We ran r2SCAN on K2CdCr2O8·2H2O (space group P-1, triclinic) and found that its phonon contribution to the Helmholtz free energy (T = 50 K) is 118 meV/atom, its phonon contribution to the Helmholtz free energy (T = 100 K) is 116 meV/atom, its phonon contribution to the Helmholtz free energy (T = 200 K) is 105 meV/atom, its phonon contribution to the Helmholtz free energy (T = 298 K) is 87 meV/atom, its phonon contribution to the Helmholtz free energy (T = 600 K) is 2 meV/atom and its phonon contribution to the Helmholtz free energy (T = 1000 K) is -160 meV/atom.
We ran r²SCAN+U on K4U3MoO12 (space group I4/mmm, tetragonal) and found that its phonon contribution to the Helmholtz free energy (T = 50 K) is 48 meV/atom, its phonon contribution to the Helmholtz free energy (T = 100 K) is 46 meV/atom, its phonon contribution to the Helmholtz free energy (T = 200 K) is 32 meV/atom, its phonon contribution to the Helmholtz free energy (T = 298 K) is 9 meV/atom, its phonon contribution to the Helmholtz free energy (T = 600 K) is -101 meV/atom and its phonon contribution to the Helmholtz free energy (T = 1000 K) is -303 meV/atom.